Computed values

CdGeIn₂O₅ [P3m1, trigonal], lattice fixed to that of CdGeGa₂O₅; HSE06; theoretical band gap 1.32 eV
Si₃Ge₅ [R3m, rhombohedral]; evGW0@r2SCAN; theoretical band gap 0.95 eV